First-principles data

- NbFe (Pm-3m, #221): r²SCAN net moment 0.55 μB per atom